First-principles data

Compound & System & Method & Remark & Decadic logarithm of the uptake rate ratio r(Ru(0001))/r(Si3N4) at 150 °C & Decadic logarithm of the uptake rate ratio r(Ru(0001))/r(Si3N4) at 250 °C & Decadic logarithm of the uptake rate ratio r(Ru(0001))/r(Si3N4) at 350 °C \\
\hline
adsorbate-free Ru(0001) against non-crystalline Si3N4 with 4.3 NH2 and 4.3 NH per square nanometre & initial uptake of (diisopropylamino)silane after the inhibitor (dimethylamino)trimethylsilane (100 Pa; a full layer wherever it stays), precursor at 10 Pa & transition-state theory on r²SCAN+rVV10 (no better than guessing on published processes) & this method missed its lab check on sticking probabilities; first steps on ideal surfaces, not a film's selectivity; one patch of a glass that a learned potential made; the slab has a lower form; this approach missed its lab check on selectivity; uptake on Ru(0001) may be too high; uptake on Si3N4 may be too low & 12.6 & 11.4 & 10.6 \\